DFT results

According to r²SCAN on r²SCAN+rVV10 geometries, a surface F atom (bonded to 2 Hf; 3.0 Å below the adsorbate-free surface's top heavy atom) beside intact adsorbed ZrCp(NMe2)3 on fluorinated monoclinic HfO2(-111) surface (18.3 F/nm²) (θ = 0.76 nm⁻²) (remark: the surface is metastable, as it has a lower form; partly dissociated, with a bond stretched by over 18%; a bond of the surface opens) has a Bader charge on F in the ground state of -0.75 e and a Bader charge of F with the core hole (hole charge included) of -0.02 e.